DFT results

Formula	Space group	Functional	Calculated least direct gap [eV]
LiZn2InSeS3	Pmn21	HSE06 hybrid DFT	3.03